Computed values

[r²SCAN+rVV10] Na2PdPtIn (P2/m): net moment = 0.00 μB/atom
[r²SCAN] Ta2Zn2N (P-3m1): net moment = 0.00 μB/atom
[r²SCAN+rVV10] Li4ThBi2Te (R-3m): net moment = 0.00 μB/atom
[r²SCAN] RhPd3Si2 (Pn-3m, #224): net moment = 0.00 μB/atom
[r²SCAN] Co3Ni2 (P4132, #213): net moment = 1.40 μB/atom; vs observed: Co0.6Ni0.4 (alloy, Fm-3m): saturation moment per atom = 1.33 μB
[HSE06] SrMn3InAl7Te16 (P1): net moment = 0.00 μB/atom
[r²SCAN] ZrRe2 (R-3m, #166): net moment = 0.00 μB/atom
[r²SCAN] Th3Mn (Cmcm, #63): net moment = 0.00 μB/atom
[r²SCAN+rVV10] Bi2ThO4I2 (I4/mmm): net moment = 0.00 μB/atom
[r²SCAN+U] VSi2O6 (P-1, #2) (remark: the magnetic order is undecided): net moment = 0.11 μB/atom
[r²SCAN+rVV10] GaBr (Cmcm, #63): net moment = 0.00 μB/atom
[r²SCAN+rVV10] PbLu4Se3 (I4/mmm): net moment = 0.00 μB/atom
[r²SCAN] La2Al9 (Cmcm, #63): net moment = 0.00 μB/atom
[r²SCAN] TcSn16Ge8Si7 (P-4, #81): net moment = 0.09 μB/atom
[r²SCAN] Mg7MnInGa7Al8O32 (P1) (remark: the magnetic order is undecided): net moment = 0.09 μB/atom
[r²SCAN] B2O3 (I4/mcm, #140): net moment = 0.00 μB/atom